Q: What does PBE give for the (110) surface of Ni2MnFe in P4/mmm (d_slab = 5.6 Å) (remark: doubtful)?
A: The surface formation energy is 2.0 J/m^2.